Calculated properties

[Sc(C4H3O6)(H2O)4](aq), distorted capped trigonal prismatic, singlet, ligand bound by 1 alcohol O and 2 carboxyl O, protonated at alcohol O; ligand, in any protonation state: L-tartrate by ωB97M-V/SMD//B3LYP-D4 with no outer waters => Wiberg bond order from Sc to the ligand's alcohol O 0.67, min. Wiberg BO for Sc–O(carboxyl) 0.40, highest Sc–O(carboxyl) Wiberg bond order 0.43, smallest Sc–O(water) Wiberg bond index (WBI) 0.27, max Wiberg BO for Sc–aqua bonds 0.30
Ir [Fm-3m], cleavage through a sheet of P on Ir sites in the (111) plane, 3.91 P per nm² or 1 per 4 primitive cells of the plane, neutral cell, cut between atomic planes 2.22 Å apart by r2SCAN (remark: this method missed its lab check) => change in relaxed cleavage energy per phosphorus atom (energy of segregation from the crystal to the cleaved surface, negative means embrittlement) -1.43 eV, relative change in relaxed cleavage energy compared with the pristine crystal -17.7 %
bare β-Si3N4(0001), reaction ZrCl4 → ZrCl3* + Cl* (dissociative adsorption), 1.50 nm² cell by rev-vdW-DF2//r2SCAN+rVV10 (remark: not checked against measurements) => ΔE_ads of the pre-reaction complex (negative when bound) -5.51 eV, reaction energy referenced to the separated reactants, for the most favorable site found -5.85 eV
hydroxylated (101) face of α-cristobalite SiO2 with 4.9 OH nm⁻² present as single silanols, band of the O-C stretch of CH3 bonded to O (the 3rd highest in wavenumber of 3 such; one mode per cell) at the reacting site before the step O-Hf(OMe)3* + H2S → O-Hf(OMe)2(SH)* + MeOH (earlier: Hf(OMe)4 monomer binds at O-H and loses OMe as MeOH), 1.6 nm² supercell by r2SCAN+rVV10 (remark: not checked against measurements) => surface-normal component of the infrared intensity per cell 0.6 km/mol
amorphous In-Ga-Zn oxide (In:Ga:Zn = 10:1:1), O atom (neighbours Zn at 1.91 Å (which has 4 O), In at 2.13 Å (6 O), In at 2.21 Å (5 O), In at 2.50 Å (6 O)), defect-free, quenched sample 7, 1 eV broadening, energy scale calibrated to ZnO's measured peak by r2SCAN with half a core hole (remark: not checked against measurements; a learned potential made the glass) => O K-edge σ_abs at peak 1 of 2 1.03 Mb, O K-edge absorption cross section at the 2nd of 2 peaks 0.90 Mb
bare AlN(10-10), F atom (in BF2; bonded to B) of reacted BF3 (split into BF2 (on Al and N) and F (on Al)), coverage 1.08 per nm² by PBEsol ΔSCF on r2SCAN+rVV10 geometries (remark: not checked against measurements; other products may be lower) => ΔBE(F 1s) vs. F bonded to B in BF3(g) -2.27 eV
gaseous ZrF2(OH), name: difluoro(hydroxo)zirconium by G0W0@ωB97X-D3(BJ)//ωB97X-D3(BJ) (remark: not checked against measurements) => negative of the energy of occupied level 1 relative to vacuum, counted from the highest, degenerate levels grouped 7.4 eV, negative of the energy of occupied level 2 relative to vacuum, counted from the highest, degenerate levels grouped 12.7 eV, negative of the energy of occupied level 3 relative to vacuum, counted from the highest, degenerate levels grouped 14.5 eV, negative of the energy of occupied level 4 relative to vacuum, counted from the highest, degenerate levels grouped 14.8 eV, negative of the energy of occupied level 5 relative to vacuum, counted from the highest, degenerate levels grouped 15.4 eV, negative of the energy of occupied level 6 relative to vacuum, counted from the highest, degenerate levels grouped 17.5 eV
amorphous HfO2 with 6.7 OH per nm², I atom (in I3Si; bonded to Si; one of 3 alike) of reacted SiI4 (split into I3Si (on O) and I (on Hf)), coverage 0.84 per nm² by PBEsol ΔSCF on r2SCAN+rVV10 geometries (remark: its lab check passed, but had no case like this; one small patch, and a learned potential made the glass; other products may be lower) => BE(I 3d5/2) relative to E_vac of the surface prior to adsorption (single-line experimental calibration) 624.72 eV